When an O atom (bonded to 3 Ga; 3.77 Å from the defect) at interstitial H (charge -1; as a hydroxyl; nearest metals In at 2.5 Å, Ga at 2.6 Å, Ga at 2.6 Å, In at 3.0 Å and Ga at 3.2 Å) in amorphous indium-gallium oxide (1:5 In:Ga) is calculated with r2SCAN (remark: such values missed their lab check; a learned potential made the glass; metals trap two of the electrons, and in HSE06 such forms are almost never as stable as charge +1), the ¹⁷O quadrupolar coupling constant C_Q is 6.91 MHz and the η_Q is 0.56. We ran r2SCAN on Nb substituting for Si at the 90° Shockley partial in Si (#227) (Burgers vector 1/6⟨112⟩, line along ⟨110⟩, glide plane (111), core structure: glide set, with the double-period reconstruction, one defect per 15.4 Å of line) and found that its nearest-neighbour distance of Nb in the bulk, charge state 0 is 2.51 Å, its Löwdin partial charge of Nb in the bulk for the 0 charge state is 0.60 e, its local magnetic moment of Nb in the bulk host, charge state 0 (Hirshfeld partitioning) is 0.73 μ_B and its defect-induced volume change upon relaxation in the bulk, charge 0 is 10.0 Å^3. When the complex formed by a vacancy on the As sublattice and N on the As site in GaAs (charge state +1, C1 symmetry) is calculated with HSE06 at r2SCAN's lattice (remark: the cell may be too small), the shortest N–Ga bond length at the defect (64-site supercell, single k-point) is 1.961 Å. We ran transition-state theory on RPBE//r2SCAN+rVV10 on the reaction Cl* + H* → HCl(g) (recombinative desorption) at an adatom and the nearest rest atom (Ge-Cl and Sn-H) on otherwise clean 2×2 adatom reconstruction of Ge(111) (surface cell area 1.66 nm²) (remark: r2SCAN+rVV10 missed its lab check on barriers) and found that its common logarithm of the reaction rate constant over the barrier (s⁻¹) at T = 300 °C is 5.2, its common logarithm of the reaction rate constant over the barrier (s⁻¹) at T = 400 °C is 6.4 and its common logarithm of the reaction rate constant over the barrier (s⁻¹) at T = 500 °C is 7.3. When Cd on Y's site in rhombohedral YOF (R-3m) (with the pure elements as reservoirs) is calculated with r2SCAN with HSE06 band edges (remark: not checked against measurements), the formation energy for E_F in the middle of the band gap is 6.90 eV and the favoured charge state with the Fermi energy at the middle of the band gap is -1 e. We ran transition-state theory on r2SCAN+rVV10 on one H2 molecule in Sc₂O₃ with an amorphous structure (at one cell's bottleneck, in a ring of 4 Sc and 4 O atoms, centred 1.4 Å from the nearest atom of the undisturbed glass, closest contact H to O 1.59 Å) (remark: not checked against measurements; a learned potential made the glass; bonds of the glass change; for the intact gas, which may also react with the glass; a lower path may be missing; uncertain by an order of magnitude or more; a real film may be far more permeable) and found that its log10 P at 25 °C for that cell (dilute-gas permeability P in mol/(m·s·Pa)) is -50.4, its log10 P at 200 °C for that cell (dilute-gas permeability P in mol/(m·s·Pa)) is -36.9 and its log10 P at 400 °C for that cell (dilute-gas permeability P in mol/(m·s·Pa)) is -30.1. When S at a subsurface interstitial position under TiN(100) (1.4 × 10¹⁴ S atoms/cm², most stable position in the 2.15–4.3 Å depth range) is calculated with rev-vdW-DF2 (remark: a host atom moved far off its site; metastable, as a structure with a displaced host atom lies over 1 eV lower), the wavenumber ν̃ of the lowest of three localised sulfur vibrations in a static lattice is 382 cm^-1, the S vib. freq. (fixed host, 2nd highest of 3 modes) is 420 cm^-1 and the largest of the three sulfur vibration frequencies in the rigid-lattice approximation is 494 cm^-1. When the gas-phase dissociative electron attachment e⁻ + Cu(OH)(iPr-amd) → Cu(OH)⁻ + iPr-amd (iPr-amd: N,N'-diisopropylacetamidinato) is calculated with r2SCAN-D4//ωB97X-D3(BJ) (remark: not checked against measurements), the thermochemical threshold E_th(0 K) is 1.91 eV.